First-principles data

4H-silicon carbide in #186, defect pair of a vacancy on the Si sublattice and B replacing Si, hexagonal–hexagonal Si site pair, spin magnetic moment 3 μB at charge -2 and 2 μB at charge -3, in a higher-lying local minimum at charge -3 by hybrid DFT (HSE06) (remark: the spin is unsure; the pair isn't bound at some charges; from an extrapolated curve; such barriers missed their lab check, and real ones can be far lower) -> classical electron capture barrier at charge -2 from the configuration coordinate diagram 0.00 eV
diamond cubic Si in Fd-3m, vacancy of Si, net spin 0 μB at charge +2 and 1 μB at charge +1 by DD-r2SCAN (remark: the carrier changes its orbital on the way; may be wrong, to judge by measurements; such barriers missed their lab check, and real ones can be far lower) -> classical barrier to hole trapping by the defect in charge state +1, from configuration-coordinate curves 0.01 eV, Eb (Marcus), hole capture, q = +1 0.01 eV
low quartz (silicon dioxide), defect pair of the H interstitial and C replacing O, total spin moment of 1 μB in the 0 charge state and 0 μB in the -1 charge state by DFT (r2SCAN) (remark: such barriers missed their lab check, and real ones can be far lower) -> classical electron capture barrier at charge 0 from the configuration coordinate diagram 0.31 eV, electron capture barrier from Marcus theory (initial charge state 0) 0.28 eV, Eb (Marcus), hole capture, q = -1 2.19 eV
monoclinic HfO2 in P21/c, Mo on Hf's site, net spin 0 μB at charge +2 and 1 μB at charge +1 by hybrid DFT (HSE06) (remark: the host also self-traps holes; such barriers missed their lab check, and real ones can be far lower) -> classical barrier to hole trapping by the defect in charge state +1, from configuration-coordinate curves 0.35 eV, Eb (Marcus), hole capture, q = +1 0.27 eV
HZO (HfZrO4) in #7, vacancy on the O sublattice, O site, 2 Hf + 2 Zr neighbours at a mean 2.19 Å, net moment 1 μB at charge +1 and 0 μB at charge 0, metastable form at charge +1 by DD-r2SCAN (remark: such barriers missed their lab check, and real ones can be far lower) -> classical electron capture barrier at charge +1 from the configuration coordinate diagram 0.37 eV, electron capture barrier from Marcus theory (initial charge state +1) 0.30 eV
IGZO (InGaZnO4) in #10, defect pair of the H interstitial and a vacancy on the Ga sublattice, ordered-cation model, N↑ − N↓ equivalent to 0 μB at q = 0 and 1 μB at q = -1, q = 0 not in its lowest-energy configuration but a metastable one by DFT (r2SCAN) (remark: one charge is never the lowest (negative U); a lower electronic state was found; such barriers missed their lab check, and real ones can be far lower) -> classical electron capture barrier at charge 0 from the configuration coordinate diagram 1.19 eV, electron capture barrier from Marcus theory (initial charge state 0) 1.52 eV, classical barrier to hole trapping by the defect in charge state -1, from configuration-coordinate curves 0.04 eV, Eb (Marcus), hole capture, q = -1 0.04 eV
hexagonal lanthana in #164, vacancy on the O sublattice, 6-fold La-coordinated O site, mean distance 2.73 Å, total magnetic moment 0 μB for q = 0 and 1 μB for q = -1 by DFT (r2SCAN) (remark: one charge is never the lowest (negative U); one charge would lose its carrier to a band; from an extrapolated curve; such barriers missed their lab check, and real ones can be far lower) -> classical electron capture barrier at charge 0 from the configuration coordinate diagram 0.22 eV, electron capture barrier from Marcus theory (initial charge state 0) 0.23 eV
β-silicon nitride, As replacing N, 3-fold Si-coordinated N site, mean distance 1.74 Å, total magnetic moment 1 μB for q = -1 and 0 μB for q = -2, metastable configuration for q = -1 by DD-r2SCAN (remark: one charge is never the lowest (negative U); such barriers missed their lab check, and real ones can be far lower) -> classical electron capture barrier at charge -1 from the configuration coordinate diagram 0.57 eV, electron capture barrier from Marcus theory (initial charge state -1) 0.71 eV
wurtzite gallium(III) nitride, Ag replacing Ga, total spin moment of 2 μB in the 0 charge state and 1 μB in the -1 charge state by DD-r2SCAN (remark: from an extrapolated curve; such barriers missed their lab check, and real ones can be far lower) -> classical electron capture barrier at charge 0 from the configuration coordinate diagram 1.80 eV, classical barrier to hole trapping by the defect in charge state -1, from configuration-coordinate curves 0.80 eV
beta-gallium(III) oxide, Fe replacing Ga, 6-fold O-coordinated Ga site, mean distance 2.00 Å, total magnetic moment 4 μB for q = +1 and 5 μB for q = 0 by DFT (r2SCAN) (remark: the spin is unsure; such barriers missed their lab check, and real ones can be far lower) -> classical electron capture barrier at charge +1 from the configuration coordinate diagram 0.43 eV
baddeleyite (zirconium dioxide), W replacing Zr, total spin moment of 1 μB in the +1 charge state and 2 μB in the 0 charge state by DFT (r2SCAN) (remark: from an extrapolated curve; such barriers missed their lab check, and real ones can be far lower) -> classical electron capture barrier at charge +1 from the configuration coordinate diagram 0.06 eV
diamond (carbon), Os at a substitutional site, total spin moment of 0 μB in the 0 charge state and 1 μB in the -1 charge state by DD-r2SCAN (remark: from an extrapolated curve; such barriers missed their lab check, and real ones can be far lower) -> classical electron capture barrier at charge 0 from the configuration coordinate diagram 0.01 eV